First-principles data

At the r2SCAN+rVV10 level, the band of the rock of BH2 bonded to two Si (mixed with the twist of BH2 bonded to two Si; one mode per cell) at the reacting site after the step B2H6(g) → BH3* + BH3(g) (at the two atoms of one dimer (bare Si and bare Si)) on otherwise H-passivated Si(001)-(2×1) surface (2.4 nm² surface cell) (remark: the product may have lower forms) shows a harmonic vibrational wavenumber ν̃ of 591 cm^-1 and a harmonic band position after H → D exchange of 479 cm^-1.